Computed values

With DFT-HSE06, we obtain for a (112̄0)-oriented surface of InHfSe₂ (R3m) (5.4 Å thin film) a calculated band gap of 0.0 eV.

Calculations on the B_Ga defect in 2H-GaS (substituted fraction x = 1/16) with rev-vdW-DF2 yield a substitution energy of 1.5 eV.

Calculations on a (112̄0)-oriented surface of Rh₇Ir₂ (P3̄1m) (9.3 Å thin film) with r²SCAN+SOC (remark: doubtful: it includes the strain energy of another functional's geometry) yield a surface energy σ of 2.6 J m⁻².

Calculations on In₃Ag₂RhLa₃ (P31m) with SOGGA yield an average DOS within approximately ±0.4 eV of the Fermi level of 0.899 states/eV per atom.

Calculations on GaAl₁₁Cu₆Ir₆ (P1) (intermediate pair configuration) with DFT-r2SCAN (remark: doubtful: the cells may differ in a second way, such as a distortion that only some of them made, so their differences needn't come from the stated change) yield a pair association energy (negative favors association) of -0.170 eV.

With revTPSS, we obtain for the Y_Ca× defect in Al₉Y₂Ca (R3̄m) (vs. pure elements, 48 atoms/cell) (remark: doubtful: it includes the strain energy of another functional's geometry) a formation energy E_f of -0.5 eV.

With MACE-MPA-0 (machine-learned potential), we obtain for the Se_S× defect in Zn₄SSe₃ (I4̄2m) (vs. pure elements, 32 atoms/cell) a formation energy E_f of 0.2 eV.

With DFT-r2SCAN, we obtain for MgIn8Bi6 (R-3) a unit cell dimension a of 8.617 Å and a cell length c of 22.59 Å.

Calculations on the (100) surface of InAl4P4As (Imm2) (7.9 Å film) with DFT-PBEsol yield a conduction band minimum below the vacuum level of 4.4 eV.

With DFT-PBEsol, we obtain for the Ni_Ru defect in Ga₃Ru₂Mg₃ (P6̄2m) (substituted fraction x = 1/6) a substitution energy of 0.0 eV.

Calculations on ScZr3Cu4 (P4/mmm) with DFT-r2SCAN yield a mean atomic volume of 17 Å³ per atom.

Calculations on Pb3ZrTiSnO9 (Cm) with LAK yield a formation energy from the elements of -2.4 eV atom⁻¹.

With SOGGA, we obtain for the Oᵢ× defect in Ti₃Zr₂C₅ (R3̄m) (vs. pure elements, 40 atoms/cell) (remark: doubtful: it includes the strain energy of another functional's geometry) a formation energy E_f of 0.5 eV.

Calculations on the V_P× defect (site 1 of 6) in Al₄In₃P₆As (Cm) (vs. pure elements, 42 atoms/cell) with DFT-HSE06 (remark: doubtful: it includes the strain energy of another functional's geometry) yield a formation energy E_f of 3.8 eV.

Calculations on CsTiSe2 (C2/c) with r²SCAN+rVV10 yield a mean atomic volume of 34 Å³ per atom.

With r²SCAN+D3(BJ), we obtain for SnHfGe₂O₈ (Imm2) a hole effective mass (harmonic mean over directions) of 1.580 m0.

Calculations on the (110) surface of VW8 (I4/mmm) (19.9 Å film) with DFT-HSE06 (remark: doubtful) yield an average DOS within approximately ±0.2 eV of the Fermi level of 0.440 states/eV per atom.

With DFT-HSE06, we obtain for Y3CTe (Cmcm) a calculated band gap of 0.0 eV.

With PET-OMat-S (machine-learned potential), we obtain for the As_S defect in SnCdAg₂S₄ (I4̄2m) (substituted fraction x = 1/16) a substitution energy of 1.3 eV.

Calculations on a freestanding sheet of SnIrS₄ (C2/m) (1L) with r²SCAN+D3(BJ) yield a work function φ of 6.5 eV.

With HISS, we obtain for Y₅SiSe₅ (P1̄) an average DOS within approximately ±0.4 eV of the Fermi level of 0.185 states/eV per atom.

With DFT-PBEsol, we obtain for a (100)-oriented surface of TlHBr₂ (I4/mcm) (11.0 Å thin film) a surface energy σ of 0.1 J m⁻².

With r²SCAN+SOC, we obtain for a (100)-oriented surface of Ga₄Ti₂Ca (I4/mmm) (3.4 Å thin film) (remark: doubtful) an average DOS within approximately ±0.2 eV of the Fermi level of 1.050 states/eV per atom.

With HSE12s, we obtain for the (100) surface of MgAg2GeO4 (I-4) (10.0 Å film) a conduction band minimum below the vacuum level of 5.0 eV.

With DFT-r2SCAN, we obtain for the V_Mn× defect in Zr₂Mn₂CGe₂ (I4/mmm) (35 atoms/cell) an average nearest-neighbor outward relaxation at the defect site of -0.031 Å and a maximum atomic displacement in the host lattice of 0.138 Å.

Calculations on a freestanding sheet of MoCu₂Br₆ (R3̄) (1L) with HSE06+D3(BJ) yield an E_vac − E_VBM of 6.6 eV.

Calculations on InAgAu (P3m1) with DFT-r2SCAN yield a unit cell dimension a of 3.188 Å and a cell length c of 26.78 Å.

With DFT-PBEsol, we obtain for the (110) surface of Ca2AuGa (Fm-3m) (5.1 Å film) a work function φ of 3.1 eV.

Calculations on the Cd_Li defect (site 3 of 3) in NbLi₂O₃ (C2/m) (substituted fraction x = 1/12) with PET-OMat-S (machine-learned potential) yield a substitution energy of 4.0 eV.

Calculations on Ga substituting for B (site 1 of 3) in NbVMo2B4 (Amm2) (1 in 12) with MACE-MPA-0 (machine-learned potential) yield a substitution energy of 2.7 eV.

With DFT-HSE06, we obtain for the Mg_Ti defect (site 1 of 2) in Al₃Ti (I4/mmm) (Mg doping level: 25%) an average DOS within approximately ±0.4 eV of the Fermi level of 0.341 states/eV per atom.

Calculations on the V_N× defect in ZnTi₃N₂ (P6₃/mmc) (48 atoms/cell) with DFT-r2SCAN yield an average DOS within approximately ±0.4 eV of the Fermi level of 0.526 states/eV per atom.